DFT results

When lithium replacing magnesium (LiMg) (12-fold site) in Ag4YMg8 (space group C2/m, no. 12) (1 out of 16) is calculated with hybrid DFT (HSE06), the mean density of states in a window of roughly ±0.4 eV centred on E_F is 0.423 states/eV per atom.
When In3Pt2Y2(001) surface (space group C2/m, no. 12) (film 20.3 angstroms in thickness) is calculated with DFT (PBEsol), the calculated E_g is 0.0 eV.
We ran DFT (PBEsol) on FePt2Ni (space group P4/mmm) and found that its mean density of states in a window of roughly ±0.4 eV centred on E_F is 0.975 states/eV per atom, its spin polarization P close to the Fermi level is -51.16 % and its largest single-site spin moment (m_max) is 3.108 μB.
When RuCs4O4 (space group C2/m, no. 12) is calculated with DFT (PBEsol) (remark: without LO-TO splitting), the top zone-centre optical mode is 678 cm-1.